hexagonal La2O3, Sr_La–V_O center, S = 1/2 center of charge 0 and roughly Cs symmetry, on the O site coordinated by 6 La at 2.73 Å on average by r²SCAN on HSE06 geometries -> net unpaired spin on all lanthanum atoms combined 0.65 electrons, net unpaired spin on all oxygen atoms combined 0.25 electrons, net unpaired spin on all strontium atoms combined 0.11 electrons